{"formula": "CrSCl", "sg": "Pmmn, orthorhombic", "xc": "PBE", "net moment [μB per atom]": 1.0}